First-principles data

With PBE0-D3(BJ)//ωB97X-D3(BJ), we obtain for the gas-phase reaction HfCpCl3 + Si(OH)(OSiH3)3 → Hf(OSi(OSiH3)3)Cl3 + CpH (second reactant: a molecular model of a lone silanol; surface modeled: silica) (remark: not checked against measurements; another of the model's groups binds in the highest saddle, which may lie too low) an enthalpy barrier at 298 K with respect to the free reactants on the singlet potential energy surface of 39.4 kJ mol⁻¹.